Computed values

* InGaZnO4 in the amorphous state, O atom (bonded to 2 Ga and 1 Zn at 1.82 to 1.94 Å), quenched structure 7, no defects: LAK on r2SCAN geometries (remark: such values missed their lab check; a learned potential made the glass) C_Q(¹⁷O) 3.49 MHz